LDA gives Ag₂Ga₂SeS₃ in C2 an energy of mixing from AgGaS2 and AgGaSe2 in the I-42d structure of 3.105 meV/atom.
HSE06 predicts that AgGaSeS in I2₁2₁2₁ (remark: doubtful: it includes the strain energy of another functional's geometry) has an energy of mixing from AgGaS2 and AgGaSe2 in the I-42d structure of 5.766 meV/atom.